{"formula": "Li2NbBiO6", "sg": "R3", "case": "Ti substituting for Bi, 1 in 4", "xc": "PBE+U", "theoretical largest energy gap near the Fermi level [eV]": 1.876, "theoretical ε(lowest unoccupied) − ε(highest occupied) [eV]": 0.000}
{"formula": "AlGaN2", "sg": "Pmn21, orthorhombic", "case": "As dopant on a N site (next to 1 Al and 3 Ga), 1 of 16 replaced", "xc": "HSE06@PBE", "theoretical largest energy gap near the Fermi level [eV]": 3.197, "theoretical ε(lowest unoccupied) − ε(highest occupied) [eV]": 3.197}